DFT results

At the transition-state theory on HSE06-D3(BJ)//r2SCAN+rVV10 level, the reaction O-H* + Hf(MeCp)2Me(OMe) → O-Hf(MeCp)2(OMe)* + CH4 (Hf(MeCp)2Me(OMe) = methoxo(methyl)bis(methylcyclopentadienyl)hafnium) on dried amorphous SiO2, with strained, exposed Si and 1.4 free OH per nm² (1.45 nm² cell, gas at 10 Pa) (remark: r2SCAN+rVV10 missed its lab check on sticking probabilities; one patch of a glass that a learned potential made; the slab has a lower form; with estimated vibrations) shows a log10(k/s⁻¹) from the adsorbed state at 250 °C of -4.1.